ThMn2C2 (thorium manganese carbide) in P-3m1, trigonal / r2SCAN / density: 8.91 g/cm³ / cohesive energy: 5.70 eV/atom / DOS(EF): 0.363 per eV per atom